First-principles data

intermetallic MoCuAl [Fmmm]
functional: BLYP
atomic volume: 15.2 A^3/atom

strontium calcium bromide Sr3CaBr8 [I4/mmm], -1.5% [001] uniaxial strain
functional: r²SCAN
atomic volume: 32.6 A^3/atom